## gaseous CoFCl(tmeda), name: chlorofluoro(tetramethylethylenediamine)cobalt
G0W0@ωB97X-D3(BJ)//ωB97X-D3(BJ) results
remark: not checked against measurements
binding energy of occupied level 43 (counted from the highest, with levels of like energy grouped): 23.6 eV
binding energy of occupied level 44 (counted from the highest, with levels of like energy grouped): 23.6 eV
binding energy of occupied level 45 (counted from the highest, with levels of like energy grouped): 25.1 eV
binding energy of occupied level 46 (counted from the highest, with levels of like energy grouped): 29.6 eV
binding energy of occupied level 47 (counted from the highest, with levels of like energy grouped): 29.9 eV
binding energy of occupied level 48 (counted from the highest, with levels of like energy grouped): 32.9 eV

## gaseous NiCl2(cod), name: dichloro(1,5-cyclooctadiene)nickel
G0W0@ωB97X-D3(BJ)//ωB97X-D3(BJ) results
remark: not checked against measurements
binding energy of occupied level 43 (counted from the highest, with levels of like energy grouped): 27.1 eV